Calculated properties

Within HISS, a Ga vacancy near the interface of Si3N4 on the polar faces of Al0.25Ga0.75N (3.2 Å into the Al0.25Ga0.75N from interface 1, the metal face, (0001), of Al0.25Ga0.75N against Si3N4, at a site bonded to 4 N) (remark: one site in one model; a metastable level in HSE06; a broken-symmetry spin state; the same calculation in HSE06 missed its lab check) is found to have an ε(+1/0) − E_VBM, Al₀.₂₅Ga₀.₇₅N of 1.48 eV.
Within r2SCAN meta-GGA, H_i near the SiO₂/Al₀.₂₅Ga₀.₇₅N interfaces (polar faces of Al₀.₂₅Ga₀.₇₅N) (within amorphous SiO₂, 1.5 Å from interface 1 (Al₀.₂₅Ga₀.₇₅N (0001), metal face, against SiO₂), bonding to 1 O for Q = +1 and to 1 Ga for Q = -1) (remark: one site in one model; a metastable level in HSE06; the H stays a proton, with its electrons on the stack's own atoms; the same calculation in HSE06 missed its lab check) is found to have an ε(+1/0) − E_VBM, Al₀.₂₅Ga₀.₇₅N of 2.78 eV and an ε(0/-1) − E_VBM, Al₀.₂₅Ga₀.₇₅N of 1.02 eV.